| crystal | system | method | remark | result |
|---|---|---|---|---|
| heavily Si-doped InN (P6₃mc) at a doping level of 4.5×10²⁰ cm⁻³ (1.39% of In replaced) | regularly spaced neutral dopants, constrained to the pristine r2SCAN cell, no SO coupling | TASK on r²SCAN geometries | the same calculation in HSE06 missed its lab check | BM shift (undoped host, RBA, same electron density n) 1.279 eV; optical effective mass of the undoped host in the rigid-band approximation at the same electron concentration 0.308 m0; unscreened Drude plasma frequency of the pure host with equivalent rigid-band electron doping 1.41 eV |
| pristine GaSb(110) | etch step *GaBr + HBr(g) → *GaBr-Br + H (on 1 Sb), where Br is shared with Ga (HBr splitting its H-Br bond; once the site has reacted with 1 HBr), 1.58 nm² surface cell | RPBE//r²SCAN+rVV10 | not checked against measurements | ΔE_rxn from isolated reactants to product -0.09 eV |
| OH-terminated α-cristobalite SiO₂(101) bearing 4.9 single Si–OH groups per square nanometer | C atom (in C7H9Mn; bonded to 3 C and Mn) of the adsorbed product of the step O-H* + Mn(EtCp)2 → O-Mn(EtCp)* + EtCpH, coverage 0.61 × 10¹⁴ cm⁻² | r²SCAN on r²SCAN+rVV10 geometries | the product may have lower forms | C Bader charge (ground state) -0.12 e; atoms-in-molecules (AIM) charge on C with the core vacancy present and its charge counted -1.22 e; Bader electrons gained by the adsorbate upon core-hole creation (overestimates the charge transfer) 0.12 |
| rearranged form of amorphous HfO2 with F, then modified (added HF: 0.8 per nm²) | recoil ejection of H from the surface, single trajectory, H bonded to 1 surface O atom and 2.64 Å lower than the highest atom, given 7.959 eV of kinetic energy along the outward normal, 1.19 nm² supercell, T = 0 K | r²SCAN molecular dynamics | a learned potential made the glass | kinetic energy of H along the surface normal at t = 1.39 fs 7.71 eV; kinetic energy of H along the surface normal at t = 2.85 fs 5.98 eV; kinetic energy of H along the surface normal at t = 4.53 fs 3.66 eV; kinetic energy of H along the surface normal at t = 6.55 fs 2.10 eV; kinetic energy of H along the surface normal at t = 9.23 fs 1.36 eV; kinetic energy of H along the surface normal at t = 12.5 fs 0.93 eV |